According to N12, orthorhombic BaV2O6 (Pbam) has a calculated electronic band gap of 1.87 eV.
At the r2SCAN+rVV10 level, rhombohedral ZnIn2TiO6 (R3) (-4.5% strain along the [0001] axis, no transverse cell relaxation) shows a calculated electronic band gap of 2.87 eV.